compound  symmetry  system  method  remark  result
Mg₅CdO₆  Cm  -  LDA  -  conduction-band effective mass 0.32 m_0
YPtBi  F-43m  +0.8% uniaxial strain along [001]  PBEsol  -  E_strained − E_unstrained 0.543 meV per atom; uniaxial stress σ (positive in tension) 0.914 GPa
rock-salt ZnS  Fm-3m  -  r2SCAN  -  ΔE relative to P63mc 313.8 meV per atom
TiSi  Cmmm  -  PBE  without LO-TO splitting  top zone-centre optical mode 352 1/cm
KAg₃O₂  P-3m1  -  MACE-MPA-0 (machine-learned potential)  -  softest optical mode frequency at q = 0 (negative if unstable) -36.21 1/cm
Pb₂SSe  R-3m  under biaxial strain of -1.5% in the (0001) plane  PBE  -  volume per atom 28.1 Å³/atom
Mn₄Ni₃Pd  Im-3m  -  PBEsol  -  net magnetization 0.00 μB/atom
KAuBrI  R3m  at p = 1.5 GPa  PBE  doubtful  c 20.14 angstrom